crystal; space group; functional; result
PtGeSe4; C2/m; r2SCAN+rVV10 shifted to the HSE06 gap; "refractive index at 589 nm (at 12° from a) 3.96; refractive index at 589 nm (along b) 4.66; refractive index at 589 nm (at 22° from c) 4.97"
Na2PH; Cmcm; r2SCAN shifted to the HSE06 gap; "refractive index at 589 nm (along a) 2.44; refractive index at 589 nm (along b) 2.03; refractive index at 589 nm (along c) 2.44"